Relaxed structures from a DFT study of these cases:
- an inhibitor layer of dichlorodimethylsilane (bound by SiMe2Cl2 → SiC2H6Cl* + Cl*) on bare Cu(111)
- a full inhibitor layer of dichlorodimethylsilane (bound by SiMe2Cl2 → SiC2H6Cl* + Cl*) on bare Cu(111)

They can include metastable forms and reference structures, such as a clean host or a free molecule. Learned potentials proposed many of the starting structures, and made any amorphous part.

A slab (C4Cl4Cu108H12Si2), relaxed in r2SCAN+rVV10 with the first 54 atoms held:
130
Lattice="13.0813 0 0 -6.5407 11.3288 0 0 0 22.5" pbc="T T F"
Cu 2.907 0 6
Cu 7.267 0 6
Cu 11.628 0 6
Cu 0.727 1.259 6
Cu 5.087 1.259 6
Cu 9.448 1.259 6
Cu -1.454 2.518 6
Cu 2.907 2.518 6
Cu 7.267 2.518 6
Cu 0.727 3.776 6
Cu 5.087 3.776 6
Cu 9.448 3.776 6
Cu -1.454 5.035 6
Cu 2.907 5.035 6
Cu 7.267 5.035 6
Cu -3.634 6.294 6
Cu 0.727 6.294 6
Cu 5.087 6.294 6
Cu -1.454 7.553 6
Cu 2.907 7.553 6
Cu 7.267 7.553 6
Cu -3.634 8.811 6
Cu 0.727 8.811 6
Cu 5.087 8.811 6
Cu -5.814 10.07 6
Cu -1.453 10.07 6
Cu 2.907 10.07 6
Cu 1.454 0 8.056
Cu 5.814 0 8.056
Cu 10.174 0 8.056
Cu -0.727 1.259 8.056
Cu 3.634 1.259 8.056
Cu 7.994 1.259 8.056
Cu 1.454 2.518 8.056
Cu 5.814 2.518 8.056
Cu 10.174 2.518 8.056
Cu -0.727 3.776 8.056
Cu 3.634 3.776 8.056
Cu 7.994 3.776 8.056
Cu -2.907 5.035 8.056
Cu 1.454 5.035 8.056
Cu 5.814 5.035 8.056
Cu -0.727 6.294 8.056
Cu 3.634 6.294 8.056
Cu 7.994 6.294 8.056
Cu -2.907 7.553 8.056
Cu 1.454 7.553 8.056
Cu 5.814 7.553 8.056
Cu -5.087 8.811 8.056
Cu -0.727 8.811 8.056
Cu 3.634 8.811 8.056
Cu -2.907 10.07 8.056
Cu 1.454 10.07 8.056
Cu 5.814 10.07 8.056
Cu 2.172 1.242 10.077
Cu 6.528 1.243 10.087
Cu 10.902 1.231 10.122
Cu -0.007 2.517 10.085
Cu 4.362 2.514 10.104
Cu 8.711 2.507 10.078
Cu -2.178 3.771 10.089
Cu 2.17 3.772 10.119
Cu 6.532 3.778 10.134
Cu 0.002 5.043 10.087
Cu 4.356 5.021 10.099
Cu 8.714 5.031 10.102
Cu -2.192 6.271 10.135
Cu 2.17 6.269 10.132
Cu 6.531 6.28 10.13
Cu 0.006 7.527 10.112
Cu 4.371 7.547 10.117
Cu 8.713 7.536 10.108
Cu -2.185 8.801 10.08
Cu 2.172 8.801 10.079
Cu 6.546 8.778 10.101
Cu -4.392 10.057 10.108
Cu -0.013 10.058 10.091
Cu 4.353 10.067 10.1
Cu -2.192 11.314 10.085
Cu 2.167 11.322 10.088
Cu 6.516 11.313 10.097
Cu 5.075 1.217 12.125
Cu 9.418 1.238 12.118
Cu 0.729 1.25 12.088
Cu 2.882 2.462 12.102
Cu 7.269 2.462 12.124
Cu 11.62 2.497 12.118
Cu 9.462 3.72 12.09
Cu 5.056 6.321 12.143
Cu -1.462 7.568 12.113
Cu 2.885 7.593 12.091
Cu -3.621 8.829 12.103
Cu 0.71 8.821 12.12
Cu -1.461 10.063 12.132
Cu 2.873 10.068 12.107
Cu -3.644 11.313 12.123
Cu 0.707 11.308 12.134
Cu 5.088 3.702 12.179
Cu 0.686 3.765 12.157
Cu -1.424 4.993 12.174
Cu 2.877 5 12.155
Cu 7.277 4.96 12.161
Cu -3.575 6.279 12.172
Cu 0.713 6.294 12.238
Cu 7.261 7.577 12.175
Cu 5.091 8.842 12.169
Cu 7.233 10.067 12.168
Cu 5.073 11.324 12.238
Cl 4.366 5.031 14.004
Cl 7.988 6.241 14.009
Si -0.086 4.698 14.272
Si 5.932 9.874 14.273
Cl 11.414 0.379 14.795
Cl 0.891 6.574 14.768
H 1.991 3.398 14.854
H -2.318 5.669 14.913
H 3.909 8.504 14.878
H -4.96 10.95 14.883
H 0.51 2.458 15.124
H 10.807 3.913 15.121
H -4.922 9.196 15.122
C 0.962 3.449 15.21
C -1.694 4.834 15.232
H 5.414 7.616 15.15
C 4.939 8.596 15.226
C -5.541 10.092 15.223
H 0.971 3.741 16.266
H -1.446 4.967 16.29
H 4.926 8.899 16.278
H -5.788 10.229 16.281
